First-principles data

1. Na4MnPu3S8 (space group R-3m, rhombohedral): DFT-r2SCAN mean Bader basin volume V_Bader of Na 9.4 Å³, mean Bader basin volume V_Bader of Mn 12.5 Å³, mean Bader basin volume V_Bader of Pu 19.6 Å³, mean Bader basin volume V_Bader of S 31.6 Å³
2. Zr5Ga2Al (space group I4/mcm): DFT-r2SCAN (ρλ)_max (worst transport axis) 25.4 ×10⁻¹⁶ Ω m², spin polarization of the current 35 %
3. TiTa6Mo2 (space group C2/m, monoclinic): DFT-r2SCAN N(E_F) including spin-orbit coupling 0.99 per eV per atom
4. Pt2Ga2Al (space group P-3m1, trigonal): DFT-r2SCAN intraband plasma frequency 5.59 eV, √⟨v_F²⟩ 10.5 ×10⁵ m/s, interconnect figure of merit ρλ 16.6 ×10⁻¹⁶ Ω m², smallest intraband plasma frequency 4.72 eV, highest plasma frequency ω_p in any direction 5.98 eV, ρ_0λ along the best axis 14.5 ×10⁻¹⁶ Ω m²
5. ScTiSn (space group P4/nmm, tetragonal): DFT-r2SCAN V_zz(Sc) -1.77 ×10²¹ V/m², η of the EFG at Sc 0.00, magnitude of the Sc quadrupole coupling constant 9.39 MHz, position of the highest-frequency peak in the scandium NQR spectrum 2.01 MHz, V_zz(Ti) 0.24 ×10²¹ V/m², η of the EFG at Ti 0.00
6. Y2Zr3Zn2 (space group R3m, rhombohedral): DFT-r2SCAN intraband plasma frequency 1.25 eV, √⟨v_F²⟩ 2.33 ×10⁵ m/s, interconnect figure of merit ρλ 79.0 ×10⁻¹⁶ Ω m², smallest intraband plasma frequency 0.86 eV, highest plasma frequency ω_p in any direction 1.41 eV, ρ_0λ along the best axis 64.5 ×10⁻¹⁶ Ω m²
7. Eu2CrO3 (space group Immm): r²SCAN+U magnitude of the Cr quadrupole coupling constant 17.5 MHz, position of the highest-frequency peak in the chromium NQR spectrum 9.40 MHz
8. NbV2B4 (space group Immm, orthorhombic): DFT-r2SCAN NN B–B separation 1.79 Å, V–B nearest-neighbor distance 2.24 Å, Nb–B nearest-neighbor distance 2.38 Å